First-principles data

According to r²SCAN + transition-state theory with r²SCAN vibrations, WSi2 [I4/mmm] (0.2 at.% excess Si) (remark: this method missed its lab check on diffusion in compounds; a lower path may exist; may not be converged with the cell's size) has an activation energy for net-transport (non-tracer) diffusion of W in the basal plane at 300 °C of 5.45 eV, a lg(D⊥c/(cm²/s)) of W, net-transport non-tracer diffusivity, T = 100 °C of -77.0, a lg(D⊥c/(cm²/s)) of W, net-transport non-tracer diffusivity, T = 300 °C of -51.3, a lg(D⊥c/(cm²/s)) of W, net-transport non-tracer diffusivity, T = 400 °C of -44.2, an in-plane (basal) D0 for net mass transport of W, non-tracer of 0.0005 cm²/s and a basal-plane activation volume ΔV* of the net-transport diffusion coefficient of W (not the tracer coefficient) of -0.24 atomic volumes.